- NaLaZr2O6 (#44): DFT (r2SCAN) length of lattice vector a 5.809 angstrom, b-axis length 8.095 angstrom, cell parameter along the c axis 5.752 angstrom, theoretical density 5.407 g cm⁻³, average nearest-neighbor distance 2.148 angstrom